triclinic C10H12N2O8S2 [P-1, no. 2], +2% biaxial (001) strain at constant perpendicular cell length / r2SCAN+D3(BJ) / calculated smallest valence-to-conduction band gap at the same k-point 3.785 eV
orthorhombic ScZrNO2 [Imma, no. 74] / PBEsol0 / calculated band gap Eg 1.89 eV